1. Zr2Nb2Ru intermetallic (space group I4/mmm, No. 139): DFT (r2SCAN) elastic constant (C11) 257 GPa, elastic constant (C12) 95.4 GPa, elastic constant (C13) 107 GPa, elastic constant (C33) 250 GPa, elastic constant (C44) 42.8 GPa, elastic constant (C66) 51.8 GPa
2. ordered Mg0.75Zn0.25O (space group P-43m, No. 215): DFT (r2SCAN) elastic constant (C11) 160 GPa, elastic constant (C12) 116 GPa, elastic constant (C44) 81.5 GPa